Simulation summary

Task: estimate the LDA (VWN) result for CoPt4Ni4 [No. 139].
Answer: net magnetic moment 0.62 μB/atom

Task: estimate the AM05 result for W substituting for Fe in L12 Fe3Ga [Pm-3m] (1 in 24).
Answer: density of states within about 0.4 eV of the Fermi level 0.743 states/eV per atom, spin polarisation near the Fermi level -27.73 %, net spin moment of the cell 49.91 μB and largest spin moment on one atom 2.379 μB

Q: What does MS0 give for the Mg_Li defect (site 1 of 2) in Li3IrO4 [No. 2] (1 of 18 replaced)?
A: The net spin moment of the cell is 3.051 μB and the largest spin moment on one atom is 1.063 μB.

Task: estimate the hybrid DFT (HSE06) result for SrGa2S4 [No. 97].
Answer: median energy of the optical transitions 7.563 eV

Task: estimate the DFT (PBEsol) result for the Au_Pd defect (site 2 of 5) in ScPd14Zn [No. 123] (Au doping level: 7.14%).
Answer: density of states within about 0.4 eV of the Fermi level 0.981 states/eV per atom

Task: estimate the hybrid DFT (HSE06) result for Fe16InGa [C2/m].
Answer: density of states within about 0.4 eV of the Fermi level 0.383 states/eV per atom, spin polarisation near the Fermi level -43.97 % and largest spin moment on one atom 2.989 μB

Task: estimate the vdW-DF result for La2TiN2Te2 [I4/mmm].
Answer: density of states within about 0.4 eV of the Fermi level 0.124 states/eV per atom

Q: What does hybrid DFT (HSE06) give for InGa2Al2P5 [No. 8]?
A: The theoretical band gap is 2.20 eV.

Q: What does DFT (r2SCAN) give for the (100) surface of SrCoSi [P4/nmm] (7.7 Å film)?
A: The theoretical band gap is 0.00 eV.

Task: estimate the PET-OMat-S (machine-learned potential) result for the Zn_i^× defect in La2Zn4InGa3 [No. 115] (30-atom supercell, referenced to the pure elements).
Answer: formation energy 1.79 eV

Q: What does mTASK give for the (10-10) surface plane of In2AlPAs2 [No. 164] (t_film = 10.0 Å)?
A: The density of states within about 0.2 eV of the Fermi level is 0.198 states/eV per atom.

Q: What does DFT (r2SCAN) give for the Cr_Ga defect in alpha-Ga2O3 (1 of 16 replaced)?
A: The net spin moment of the cell is 3 μB and the largest spin moment on one atom is 2.565 μB.

Q: What does DFT (r2SCAN) give for GeSi8C [No. 8]?
A: The theoretical band gap is 0.00 eV.

Q: What does HISS give for the Se_Sb defect in BaMg2Sb2 [No. 15] (1 of 16 replaced) (remark: doubtful)?
A: The net spin moment of the cell is 1 μB.

Task: estimate the DFT (r2SCAN) result for a film with its surfaces parallel to the (100) planes of CaMgBi (≈9-Å-thick layer with the outermost Ca substituted by Ba, indices in the ordered crystal's lattice basis).
Answer: density of states within about 0.2 eV of the Fermi level 0.442 states/eV per atom

Task: estimate the hybrid DFT (HSE06) result for CaNiRuGe2 [No. 119].
Answer: density of states within about 0.4 eV of the Fermi level 0.267 states/eV per atom

Task: estimate the HSE06+D3(BJ) result for the Al_Zn defect (site 2 of 2) in ZnSbN [No. 8] (1 of 10 replaced) (remark: doubtful: the average over energy may be far from the value at the Fermi level itself, and can even change the other way).
Answer: density of states within about 0.4 eV of the Fermi level 0.142 states/eV per atom

Task: estimate the DFT (PBEsol) result for Cu5Sb [No. 12].
Answer: density of states within about 0.4 eV of the Fermi level 0.284 states/eV per atom

Task: estimate the DFT (r2SCAN) result for the (11-20) surface plane of Ni2AgCuIn2 [No. 156] (t_film = 6.5 Å).
Answer: mean distance to the nearest neighbour 2.587 Å, distance between the film's outermost nuclei 5.265 Å and shortest distance between two atoms 2.524 Å

Task: estimate the DFT (PBEsol) result for TaAg6Pt2 [No. 71].
Answer: density 13.74 g/cm³, mean distance to the nearest neighbour 2.674 Å, lattice constant a 4.192 Å, lattice constant b 8.219 Å, lattice constant c 8.549 Å and mean distance from Pt to its 12 nearest neighbours 2.861 Å

Q: What does PBEsol+DMFT give for Co5Se8 [No. 119]?
A: The largest lasting moment of a d shell in the paramagnet is 0.546 μB and the largest instantaneous moment of a d shell is 1.592 μB.

Q: What does DFT (r2SCAN) give for the O_i^× defect in ScZr2ZnN [No. 123] (periodic cell with 30 atoms)?
A: The largest shift of a host atom is 0.269 Å.

Task: estimate the r²SCAN+rVV10 result for the V_Te^× defect (site 1 of 3) in W3MoS5Te3 [No. 156] (36-atom supercell, referenced to the pure elements).
Answer: formation energy 1.59 eV

Q: What does DFT (r2SCAN) give for K substituting for Ba in Ba2CePtO6 [Fm-3m] (1 in 6)?
A: The lattice constant a is 8.417 Å, the mean distance from the doped site to its 12 nearest neighbours is 3.010 Å and the change in volume per atom is -0.726 %.